First-principles data

amorphous InGaZnO4 of low density (4.75 g/cm³), Zn atom (bonded to 4 O at 1.91 to 2.25 Å), defect-free, quenched sample 8 by r²SCAN with semicore states (remark: such values missed their lab check; a learned potential made the glass) => quadrupole coupling C_Q of ⁶⁷Zn 33.9 MHz